First-principles data

According to r2SCAN+rVV10, MoTe2 (molybdenum telluride) [P-6m2, #187] has an energy separation ΔE to the next valence band of 0.06 eV.

According to r²SCAN, double perovskite LiSr2ReO6 [Fm-3m] has an energy separation ΔE to the next valence band of 0.00 eV.

According to r²SCAN, LiIrCdH6 (lithium iridium cadmium hydride) [F-43m, #216] has an energy separation ΔE to the next valence band of 0.02 eV.

According to r2SCAN+rVV10, Cs2MgCdP2 [P-4m2] has an energy separation ΔE to the next valence band of 0.00 eV.

According to r²SCAN, ScAsS [Pnma, #62] has an energy separation ΔE to the next valence band of 0.00 eV.

At the r2SCAN+rVV10 level, Fr2CaAt4 [I4/mmm] shows an energy separation ΔE to the next valence band of 0.01 eV.

At the r²SCAN level, NaRbSeO3 [P-3m1, #164] shows an energy separation ΔE to the next valence band of 0.00 eV.

At the r²SCAN level, La2GaN3 (lanthanum gallium nitride) [C2/c, #15] shows an energy separation ΔE to the next valence band of 0.03 eV.

According to r²SCAN, CaH2P4O12 [P21/c, #14] has an energy separation ΔE to the next valence band of 0.00 eV.

At the r2SCAN+rVV10 level, C18H17ClFNOS [P21, #4] shows an energy separation ΔE to the next valence band of 0.00 eV.

According to r2SCAN+rVV10, Na3LuBr6 [P-31c] has an energy separation ΔE to the next valence band of 0.00 eV.

At the r2SCAN+rVV10 level, C3H5N9 [P-1, #2] shows an energy separation ΔE to the next valence band of 0.27 eV.